First-principles data

According to HSE06 hybrid DFT, CdCoO6Tc2 in R3 has a band gap by HSE06 of 2.68 eV. At the HSE06 hybrid DFT level, Ir2O9Rb2Sr2 in P-3m1 shows a band gap by HSE06 of 1.82 eV. According to HSE06 hybrid DFT, AgF4Li2 in P2_1/c has a band gap by HSE06 of 2.63 eV. At the HSE06 hybrid DFT level, CuCoMn2Se4 in I-4 shows a band gap by HSE06 of 0.00 eV. At the HSE06 hybrid DFT level, inverse spinel CoFe2O4 in Imma shows a band gap by HSE06 of 2.04 eV. At the HSE06 hybrid DFT level, Mn2NiO4 in Fd-3m shows a band gap by HSE06 of 0.00 eV. At the HSE06 hybrid DFT level, Cd2Mn5Fe2S10 in C2 shows a band gap by HSE06 of 2.11 eV. At the HSE06 hybrid DFT level, CoNa2O3 in Cmc2_1 shows a band gap by HSE06 of 2.97 eV. At the HSE06 hybrid DFT level, Ba2CaUO6 in Fm-3m shows a band gap by HSE06 of 4.16 eV. According to HSE06 hybrid DFT, AgNiCl4 in P2/m has a band gap by HSE06 of 0.93 eV. According to HSE06 hybrid DFT, Cr2MgS4 in Fd-3m has a band gap by HSE06 of 2.40 eV. At the HSE06 hybrid DFT level, Co2O3 in C2/m shows a band gap by HSE06 of 2.72 eV. Measurements on Co2O3 (phase not stated) find a band gap of 1.8 eV (approximate value). According to HSE06 hybrid DFT, Cs3NiO6 in P-1 has a band gap by HSE06 of 2.22 eV. According to HSE06 hybrid DFT, Mn5O8 in R-3m has a band gap by HSE06 of 1.55 eV. At the HSE06 hybrid DFT level, Eu2BN2Br in Pnnm shows a band gap by HSE06 of 1.80 eV. At the HSE06 hybrid DFT level, CsNiO2 in C2/c shows a band gap by HSE06 of 3.25 eV. At the HSE06 hybrid DFT level, hexagonal BaCoO3 shows a band gap by HSE06 of 2.65 eV. At the HSE06 hybrid DFT level, F4O2SrTl2 in Ccce shows a band gap by HSE06 of 1.20 eV. According to HSE06 hybrid DFT, O'3-NaNiO2 in C2/m has a band gap by HSE06 of 1.96 eV. At the HSE06 hybrid DFT level, CrF6K2Sc in Fm-3m shows a band gap by HSE06 of 0.79 eV. According to HSE06 hybrid DFT, Na5Co7F24 in P-1 has a band gap by HSE06 of 1.52 eV. According to HSE06 hybrid DFT, K6Mn6Ni5O23 in P1 has a band gap by HSE06 of 2.36 eV. According to HSE06 hybrid DFT, CuF4Mn in P2_1 has a band gap by HSE06 of 3.59 eV. According to HSE06 hybrid DFT, CoCs2O3 in C2/m has a band gap by HSE06 of 3.06 eV. At the HSE06 hybrid DFT level, Ce2Yb7O10 in P2/m shows a band gap by HSE06 of 0.38 eV. At the HSE06 hybrid DFT level, F6MnSi in P-31c shows a band gap by HSE06 of 7.03 eV. At the HSE06 hybrid DFT level, GdBiThO2 in Cmcm shows a band gap by HSE06 of 0.77 eV. At the HSE06 hybrid DFT level, Co2F12K5 in C2/m shows a band gap by HSE06 of 2.13 eV. According to HSE06 hybrid DFT, Cu3FePdO8 in R3m has a band gap by HSE06 of 2.00 eV. At the HSE06 hybrid DFT level, YCrO4 in I41/amd shows a band gap by HSE06 of 1.98 eV. According to HSE06 hybrid DFT, CeCu2F8Rb in I422 has a band gap by HSE06 of 1.85 eV. At the HSE06 hybrid DFT level, Cl11Mo3O3 in P1 shows a band gap by HSE06 of 0.94 eV.